Relaxed structures from a DFT study of Os on Ga's site in GaAs (F-43m)

They can include metastable forms, forms that only their symmetry keeps from distorting, and reference structures, such as a clean host or a free molecule. Many lattices were held, and may come from another functional. Learned potentials proposed many of the starting structures, and made any amorphous part.

A supercell with the defect (108 As, 107 Ga and 1 Os atoms, charge +1), relaxed in r2SCAN:
216
Lattice="0 0 -17.0037 17.0042 0 0 0 -17.0043 0" pbc="T T T"
Ga 14.169 -14.169 -16.975
Ga 11.342 -11.342 -17
Ga 5.664 -5.664 -17
Ga 2.837 -2.837 -16.977
Os 0.007 -0.007 -16.996
As 1.371 -15.63 -15.633
As 7.087 -15.587 -15.587
As 12.742 -15.585 -15.586
As 4.242 -12.762 -15.585
As 9.917 -12.752 -15.588
As 15.585 -12.742 -15.586
As 1.417 -9.917 -15.587
As 7.081 -9.922 -15.587
As 12.752 -9.917 -15.588
As 4.251 -7.086 -15.587
As 9.922 -7.081 -15.587
As 15.587 -7.087 -15.587
As 1.419 -4.261 -15.585
As 7.086 -4.251 -15.587
As 12.762 -4.242 -15.585
As 4.261 -1.419 -15.585
As 9.917 -1.417 -15.587
As 15.629 -1.371 -15.633
Ga 14.166 -16.973 -14.167
Ga 5.669 -14.174 -14.172
Ga 11.327 -14.162 -14.163
Ga 16.973 -14.165 -14.167
Ga 2.832 -11.334 -14.172
Ga 8.501 -11.335 -14.169
Ga 14.162 -11.327 -14.162
Ga 0 -8.502 -14.168
Ga 5.669 -8.503 -14.169
Ga 11.335 -8.501 -14.169
Ga 2.841 -5.676 -14.163
Ga 8.503 -5.669 -14.169
Ga 14.174 -5.669 -14.172
Ga 0.027 -2.837 -14.167
Ga 5.676 -2.842 -14.162
Ga 11.334 -2.832 -14.172
Ga 2.837 -0.027 -14.167
Ga 8.502 0 -14.168
As 4.242 -15.586 -12.762
As 9.918 -15.587 -12.752
As 1.419 -12.762 -12.762
As 7.083 -12.754 -12.754
As 12.751 -12.751 -12.751
As 4.25 -9.921 -12.754
As 9.918 -9.918 -12.753
As 15.587 -9.917 -12.752
As 1.417 -7.086 -12.752
As 7.086 -7.086 -12.753
As 12.754 -7.083 -12.754
As 4.253 -4.253 -12.751
As 9.921 -4.25 -12.754
As 15.586 -4.242 -12.762
As 7.086 -1.417 -12.752
As 12.762 -1.419 -12.762
As 15.586 -15.586 -12.742
As 1.419 -1.419 -12.743
Ga 11.341 -16.999 -11.34
Ga 2.832 -14.174 -11.335
Ga 8.5 -14.17 -11.334
Ga 14.163 -14.163 -11.328
Ga 5.668 -11.336 -11.336
Ga 11.333 -11.334 -11.333
Ga 16.999 -11.341 -11.34
Ga 2.835 -8.503 -11.335
Ga 8.502 -8.502 -11.335
Ga 14.17 -8.5 -11.334
Ga 0.004 -5.664 -11.34
Ga 5.671 -5.671 -11.333
Ga 11.336 -5.668 -11.336
Ga 2.841 -2.841 -11.329
Ga 8.503 -2.835 -11.335
Ga 14.174 -2.832 -11.335
Ga 0.001 -0.001 -11.327
Ga 5.664 -0.004 -11.34
As 1.417 -15.587 -9.917
As 7.082 -15.589 -9.922
As 12.752 -15.587 -9.918
As 4.25 -12.754 -9.921
As 9.918 -12.753 -9.918
As 15.587 -12.752 -9.917
As 1.417 -9.922 -9.923
As 7.085 -9.919 -9.919
As 12.753 -9.918 -9.918
As 4.251 -7.086 -9.918
As 9.919 -7.085 -9.919
As 15.589 -7.082 -9.922
As 1.417 -4.251 -9.918
As 7.086 -4.251 -9.918
As 12.754 -4.25 -9.921
As 4.251 -1.417 -9.918
As 9.922 -1.416 -9.923
As 15.587 -1.417 -9.917
Ga 0 -14.169 -8.502
Ga 5.67 -14.17 -8.504
Ga 11.335 -14.17 -8.5
Ga 2.834 -11.335 -8.503
Ga 8.502 -11.335 -8.502
Ga 14.17 -11.335 -8.5
Ga -0.002 -8.503 -8.501
Ga 5.669 -8.502 -8.502
Ga 11.335 -8.502 -8.502
Ga 2.835 -5.669 -8.501
Ga 8.502 -5.669 -8.502
Ga 14.17 -5.67 -8.504
Ga 0.001 -2.836 -8.502
Ga 5.669 -2.835 -8.501
Ga 11.335 -2.834 -8.503
Ga 2.836 -0.001 -8.502
Ga 8.503 0.002 -8.501
Ga 14.169 0 -8.502
As 4.252 -15.587 -7.087
As 9.923 -15.589 -7.081
As 15.586 -15.587 -7.087
As 1.416 -12.752 -7.087
As 7.086 -12.754 -7.086
As 12.754 -12.754 -7.083
As 4.251 -9.918 -7.086
As 9.919 -9.919 -7.085
As 15.589 -9.923 -7.081
As 1.416 -7.081 -7.082
As 7.085 -7.085 -7.085
As 12.753 -7.086 -7.086
As 9.918 -4.251 -7.086
As 15.587 -4.252 -7.087
As 4.25 -4.25 -7.083
As 1.417 -1.417 -7.087
As 7.081 -1.416 -7.082
As 12.752 -1.416 -7.087
Ga 5.664 -16.999 -5.663
Ga 2.841 -14.162 -5.677
Ga 8.504 -14.17 -5.669
Ga 14.172 -14.173 -5.668
Ga 0.003 -11.342 -5.662
Ga 5.671 -11.334 -5.67
Ga 11.336 -11.337 -5.668
Ga 2.834 -8.501 -5.669
Ga 8.502 -8.502 -5.669
Ga 14.17 -8.505 -5.669
Ga 5.668 -5.668 -5.668
Ga 11.334 -5.671 -5.67
Ga 16.999 -5.664 -5.663
Ga 2.832 -2.832 -5.67
Ga 8.501 -2.834 -5.669
Ga 14.162 -2.841 -5.677
Ga 0 0 -5.677
Ga 11.342 -0.003 -5.662
As 1.418 -15.585 -4.262
As 7.086 -15.587 -4.252
As 4.253 -12.751 -4.253
As 1.416 -9.918 -4.252
As 7.086 -9.918 -4.251
As 12.754 -9.921 -4.25
As 4.25 -7.083 -4.25
As 9.918 -7.086 -4.251
As 15.587 -7.086 -4.252
As 12.751 -4.253 -4.253
As 9.918 -1.416 -4.252
As 15.585 -1.418 -4.262
As 12.764 -15.586 -4.24
As 9.921 -12.754 -4.25
As 15.586 -12.764 -4.24
As 1.419 -4.242 -4.242
As 7.083 -4.25 -4.25
As 4.242 -1.419 -4.242
Ga 2.837 -16.973 -2.839
Ga 0.028 -14.17 -2.835
Ga 5.676 -14.163 -2.841
Ga 11.336 -14.173 -2.831
Ga 2.841 -11.328 -2.842
Ga 8.504 -11.335 -2.834
Ga 14.172 -11.336 -2.832
Ga 0 -8.502 -2.835
Ga 5.67 -8.5 -2.834
Ga 11.335 -8.504 -2.834
Ga 2.832 -5.669 -2.831
Ga 8.5 -5.67 -2.834
Ga 14.163 -5.676 -2.842
Ga 5.669 -2.832 -2.831
Ga 11.328 -2.841 -2.842
Ga 16.973 -2.837 -2.839
Ga 8.502 0 -2.835
Ga 14.17 -0.029 -2.835
As 4.262 -15.586 -1.418
As 9.917 -15.587 -1.418
As 15.642 -15.642 -1.362
As 7.086 -12.752 -1.417
As 12.764 -12.764 -1.418
As 1.418 -12.742 -1.419
As 4.251 -9.918 -1.417
As 9.923 -9.923 -1.416
As 15.586 -9.917 -1.418
As 1.417 -7.087 -1.417
As 7.082 -7.082 -1.415
As 12.752 -7.086 -1.417
As 9.917 -4.252 -1.417
As 15.586 -4.262 -1.418
As 4.242 -4.242 -1.418
As 1.371 -1.371 -1.375
As 7.087 -1.417 -1.417
As 12.742 -1.418 -1.42
Ga 2.837 -14.165 -0.031
Ga 8.502 -14.169 0
Ga 0 -11.327 0
Ga 5.664 -11.341 -0.005
Ga 2.835 -8.502 0.001
Ga 8.503 -8.503 -0.001
Ga 14.169 -8.502 0
Ga 0.001 -5.677 0.001
Ga 11.341 -5.664 -0.005
Ga 8.502 -2.835 0.001
Ga 14.165 -2.837 -0.031
Ga 5.677 -0.001 0.001
Ga 11.327 0 0
